DFT results

As measured, Sr3SnO (Pm-3m) has a density of 4.78 g/cm³ (perovskite type) and a = 5.12 Å (perovskite type, X-ray diffraction). At the DFT (r2SCAN) level, antiperovskite Sr3SnO in Pm-3m shows a calculated density of 4.823 g cm⁻³, a mean distance to the closest neighbouring atom of 2.790 Å, a cell parameter a of 5.154 Å and a mean nearest-neighbour (NN) distance of strontium for a coordination number of 2 of 2.577 Å.

According to PBEsol+DMFT, the (1 0 0) surface of VW in Cmmm, orthorhombic (thickness t = 7.7 Å) has a largest lasting magnetic moment of any d shell in the paramagnetic regime of 1.198 Bohr magnetons, a largest instantaneous d-shell moment m_inst of 2.253 Bohr magnetons and a quasiparticle mass enhancement of 1.592.

According to DFT (PBEsol), lead at the gallium position in Pd7GaAs2 in I4/mmm, tetragonal (substitution level 1/5) has a DOS within ~0.4 eV of EF of 0.368 states/eV per atom.

According to rVV10, Zr2SeTe2S in Cm, monoclinic has a ΔEf of -1.17 eV per atom.